| Crystal | Space group | Theory | Bulk modulus B_0 [GPa] | experimental value |
|---|---|---|---|---|
| IrNiMg₂O₆ | P2₁/c | r2SCAN meta-GGA | 157 | - |
| WTc4Si3 | I4/mcm | r2SCAN meta-GGA | 280 | - |
| zinc blende CdS | F4̄3m | r2SCAN meta-GGA | 61 | CdS (greenockite, P63mc): bulk modulus 62.7 GPa (single crystal, 298 K, adiabatic) |
| Cr₂NiO₇ | I4₁/a | r2SCAN+U | 26 | - |